## YAgS2 in Pnma, neutral Y interstitial, 32-atom cell, from the pure elements
r²SCAN results
energy of formation: -0.28 eV

## GaAl7As4Sb4 in R3, neutral Al interstitial, 32-atom cell, from the pure elements
r²SCAN results
energy of formation: 2.03 eV